Calculated properties

We ran PET-OMat-S (machine-learned potential) on Mg2 Pd1 Y3 (P4/mmm) and found that its lowest optical-branch frequency at the BZ center (negative for an imaginary mode) is 64.27 cm⁻¹.

We ran r2SCAN on Hf1 N1 Ta2 (P4/nmm) and found that its lowest optical-branch frequency at the BZ center (negative for an imaginary mode) is 74.73 cm⁻¹.

We ran r2SCAN on ZnGa2S4 (P-42m) and found that its lowest optical-branch frequency at the BZ center (negative for an imaginary mode) is 98.95 cm⁻¹.

We ran Stillinger-Weber (force field) on Cd4S3Se (Pmm2) and found that its lowest optical-branch frequency at the BZ center (negative for an imaginary mode) is 86.25 cm⁻¹.

When Ba1 Hg1 In1 Pd1 (R3m) is calculated with PET-MAD-S 1.6 (machine-learned potential), the lowest optical-branch frequency at the BZ center (negative for an imaginary mode) is 49.08 cm⁻¹.

When SrHfO3 (Imma) (on the lattice of SrPtO3) is calculated with r2SCAN, the lowest optical-branch frequency at the BZ center (negative for an imaginary mode) is 107.4 cm⁻¹.

When S2 Sb1 (C2) is calculated with r²SCAN+D3(BJ), the lowest optical-branch frequency at the BZ center (negative for an imaginary mode) is 21.49 cm⁻¹.

When Al2 B6 Zn1 (P6/mmm) is calculated with PBEsol, the lowest optical-branch frequency at the BZ center (negative for an imaginary mode) is 159.5 cm⁻¹, the ab-plane electron-phonon resistivity at 300 K is 4.580 uOhm cm, the ρ<sub>ph</sub>(300 K) along c is 2.643 uOhm cm, the electron-phonon mass enhancement parameter λ is 0.290 and the electronic mean free path at T = 300 K is 36.20 nm.